First-principles data

When Ba₃ZnO₄ (R3̄c) is calculated with PBEsol, the average electron effective mass is 0.97 m_0. We ran PBEsol on PbCd3Se3S (Cm) and found that its average electron effective mass is 0.69 m_0. We ran r2SCAN on MgAu2Se4 (I41/a) and found that its average electron effective mass is 0.75 m_0. We ran r2SCAN on AlNbO₄ (P2/c) and found that its average electron effective mass is 1.45 m_0. We ran BEEF-vdW on Mg₂AsP₇ (P1) and found that its average electron effective mass is 0.44 m_0. When Ca₂AsN₃ (Cmc2₁) is calculated with r²SCAN+D4, the average electron effective mass is 0.92 m_0. When SrGeV₂O₈ (C2/m) is calculated with r2SCAN (remark: doubtful), the average electron effective mass is 2.93 m_0. When NaLiBe₂P₂ (P3̄m1) is calculated with TASK (remark: doubtful), the average electron effective mass is 0.48 m_0.